DFT results

CN [Pnnm], +1% (010) biaxial strain by DD-r²SCANH -> calculated band gap 5.59 eV
InRb2CsBr4 [P2/m], under uniaxial strain of +3.6% in the [010] direction by PBEsol -> calculated band gap 2.92 eV
CaHfO3 [R-3] by GLLB-SC -> calculated band gap 8.56 eV
PbSr4Se5 [I4/m], keeping the Sr4PbS5 lattice by PBEsol -> calculated band gap 1.68 eV
Mg3BeSeTeS2 [Cm] by PBEsol -> calculated band gap 2.47 eV
Sn2Ge5Si [R3m] by HSE03 -> calculated band gap 0.00 eV
AuCs3F6 [P-1], at 4 GPa by HSE06 -> calculated band gap 3.39 eV
AlLi2NaF6 [R-3] by r²SCAN0 -> calculated band gap 11.55 eV